First-principles data

| formula | symmetry | system | method | remark | net spin moment [μB/atom] |
|---|---|---|---|---|---|
| rhombohedral MgLu2IrO6 | R-3 | on the lattice of MgLu2CoO6 | PBEsol+SOC | - | 0.03 |
| RuTiAl | I4mm | +2.25% shear strain between [110] and [001] | PBEsol | - | 0.19 |
| MoMn2Pt | C2/m | - | PBEsol | - | 0.46 |
| trigonal V2MoS5Te | P3m1 | on the lattice of W2MoS5Te | HSE06+D3(BJ) | - | 0.24 |
| SmYO2Br2 | Imma | +1% biaxial strain in the (001) plane, other dimensions held | HSE06+D3(BJ) | - | 0.83 |
| tetragonal ordered MnIn0.5Ga0.5 | P4/mmm | - | r2SCAN | - | 1.79 |
| rhombohedral CuCrSe2 | R3m | at 10 GPa | v2-sregTM | - | 0.75 |
| hexagonal Sc6CuP2 | P-62m | - | LDA (VWN) | - | 0.01 |
| trigonal SrRuTeO6 | P312 | at 10 GPa | optB88-vdW | - | 0.22 |
| trigonal MoRuIrO6 | P3m1 | -1% biaxial strain in the (0001) plane | PBEsol | - | 0.20 |
| MnCd3O4 | Pmmm | on the lattice of MgCd3O4 | PBEsol | - | 0.61 |
| rhombohedral FeAuF6 | R-3 | -1.6% biaxial strain in the (10-10) plane | PBEsol | - | 0.38 |
| monoclinic Cu3NCl2I | Pm | - | PBEsol | - | 0.10 |
| CoAgNi4Ga2 | I4/mmm | - | r2SCAN+rVV10 | - | 0.28 |
| WRuCoNi | Pmmm | - | r2SCAN+rVV10 | - | 0.28 |
| rhombohedral Ba2LaRuO6 | R-3 | - | B1WC | not the ground state | 0.30 |
| hexagonal ScMnPb | P63/mmc | - | HISS | - | 1.59 |
| trigonal Ir2Ni | P-3m1 | - | r2SCAN | - | 0.22 |
| Mn2Ga2S5 | P-3m1 | - | r2SCAN+SOC | not the ground state | 1.11 |
| hexagonal FeNiP | P-62m | - | optB88-vdW | - | 0.41 |
| tetragonal MnPt4 | I4/m | - | r2SCAN | not the ground state | 1.09 |
| hexagonal GdCuO2 | P63/mmc | -3% biaxial strain in the (0001) plane, other dimensions held | DD-r2SCANH | - | 1.75 |
| tetragonal CrRh2Sn | I4/mmm | -2% uniaxial strain along [110] | HSE03 | - | 0.00 |
| cubic TiTaMnIr | F-43m | - | rMS-RPBEl | - | 0.00 |